Crystal; Symmetry; Functional; Remark; Result
Ga3SbAs2; I-4m2; DFT (r2SCAN); without LO-TO splitting; highest Γ-point phonon frequency 254 cm-1
Lu3C2; P-3m1; PET-MAD-S 1.6 (machine-learned potential); -; cell volume per atom 18.4 A^3/atom
SbSO3F; P21/m; r2SCANh; -; theoretical electronic band gap 4.72 eV
Ti2MoAl; P4/mmm; DFT (r2SCAN); -; formation enthalpy -0.37 eV per atom